The reaction O-H* + Hf(MeCp)2Me2 → O-Hf(MeCp)2Me* + CH4 (Hf(MeCp)2Me2 = dimethylbis(methylcyclopentadienyl)hafnium) on TiN(111), with a full layer of O in the places of the next N, and H on one O in three (1.62 nm² cell) was studied in r2SCAN+rVV10 (remark: not checked against measurements), where its reaction energy (from the separated reactants to the separated products) equals -1.90 eV.
Within r2SCAN+rVV10, the reaction MoO2Cl2 → MoO2Cl* + Cl* at a full inhibitor layer of butanethiol (bound by BuSH + F* → C4H9S* + HF; 4.2 per nm²), less one molecule per cell, on amorphous HfO2 with 6.7 F per nm² (1.19 nm² cell) (remark: an unconfirmed saddle; one patch of a glass that a learned potential made; the slab has a lower form) is found to have a Bader charge of the reacting Hf atom at the transition state of 2.66 e, a Bader charge of the reacting F atom at the transition state of -0.77 e, a Bader charge of the reacting Mo atom at the transition state of 2.48 e and a Bader charge of the reacting Cl atom at the transition state of -0.66 e.
Within r2SCAN+rVV10, the reaction Ru(tmm)(CO)3 → Ru(tmm)(CO)3* (between the inhibitors; Ru(tmm)(CO)3 = tricarbonyl(trimethylenemethane)ruthenium) at a full inhibitor layer of butanal (bound by butanal → C4H7O* + ½ H2; 4.0 per nm²), less one molecule per cell, on bare W(110) (1.48 nm² cell) (remark: not checked against measurements; the inhibitors move aside, over an unknown barrier; the top may be a constrained point on the way into the layer; the top may be too high) is found to have a transition-state energy (relative to the separated reactants) of 0.03 eV and an activation barrier (from the adsorbed state) of 0.94 eV.
The reaction Mo(CO)6 → Mo(CO)5* + CO at a full inhibitor layer of octylphosphonic acid (bound by OctPO3H2 + OH* → PC8H18O3* + H2O; 4.1 per nm²) on OH-terminated amorphous SiO2 (4.1 OH nm⁻²) (1.45 nm² cell, gas at 10 Pa) was studied in transition-state theory on HSE06-D3(BJ)//r2SCAN+rVV10 (remark: not checked against measurements; from a constrained structure, not a true saddle; one patch of a glass that a learned potential made; the slab has a lower form; with estimated vibrations), where its log10 of the rate constant of the reaction from the adsorbed state in s⁻¹ (250 °C) equals -49.7.
The reaction [C2F3O2]* + Ru(tmm)(CO)3 → [C2F3O2]Ru(tmm)(CO)2* + CO (Ru(tmm)(CO)3 = tricarbonyl(trimethylenemethane)ruthenium) at a full inhibitor layer of CF3COOH (bound by CF3COOH → C2O2F3* + ½ H2; 6.1 per nm²) on bare Cu(111) (1.48 nm² cell, gas at 10 Pa) was studied in transition-state theory on r2SCAN+rVV10 (remark: not checked against measurements; a higher saddle may lie on the way; a spectator ligand has slipped on or left its metal; with estimated vibrations), where its log10 of the net rate per site in s⁻¹, ignoring competing reactions (150 °C) equals -30.2, its log10 of the net rate per site in s⁻¹, ignoring competing reactions (250 °C) equals -24.6 and its log10 of the net rate per site in s⁻¹, ignoring competing reactions (350 °C) equals -20.8.
Within transition-state theory on rev-vdW-DF2//r2SCAN+rVV10, (cyclopentadienyl)tris(dimethylamido)hafnium adsorbed on a full inhibitor layer of benzenethiol (bound by PhSH → C6H5S* + ½ H2; 1.9 per nm²) on clean Ru(0001) surface (1.57 nm² cell) (remark: not checked against measurements; with estimated vibrations) is found to have a Arrhenius activation energy of molecular desorption (250 °C) of 0.65 eV, a log10 of the rate constant of molecular desorption in s⁻¹ (150 °C) of 11.3 and a log10 of the rate constant of molecular desorption in s⁻¹ (250 °C) of 12.8.
Within transition-state theory on rev-vdW-DF2//r2SCAN+rVV10, the reaction Ru(CO)3(tmm·H)* + H2 → RuH(CO)3* + tmm·H2 on Si(100)-(2×1), with one H on each dimer atom, carrying the product of Si-H* + Ru(tmm)(CO)3 → Si-Ru(CO)3(tmm·H)* (1.18 nm² cell, gas at 10 Pa) (remark: not checked against measurements; the precursor's own reaction is doubtful) is found to have a Arrhenius activation energy of the reaction from the adsorbed state (250 °C) of 1.18 eV, a log10 of the rate constant of the reaction from the adsorbed state in s⁻¹ (250 °C) of -1.1, a log10 of the reverse rate constant in s⁻¹ (250 °C) of -0.2, a Arrhenius activation energy of desorption of the gaseous product (250 °C) of 0.96 eV, a log10 of the rate constant of desorption of the gaseous product in s⁻¹ (250 °C) of 8.6 and a log10 of the reaction probability per collision (250 °C) of -13.4.
Within transition-state theory on ωB97M-V//r2SCAN+rVV10, the reaction NH2* + APTES → C9H22NO3Si* + NH3 (APTES = (3-aminopropyl)triethoxysilane) on amorphous Si3N4 film surface with NH2 and NH site densities of 4.3 and 4.3 nm⁻², respectively (1.16 nm² cell, gas at 10 Pa) (remark: r2SCAN+rVV10 missed its lab check on sticking probabilities; a higher saddle may lie on the way; crowded by its periodic images; its edge-sharing tetrahedra may be unusually reactive; one patch of a glass that a learned potential made; the slab has a lower form) is found to have a log10 of the rate constant of the reaction from the adsorbed state in s⁻¹ (250 °C) of -4.4.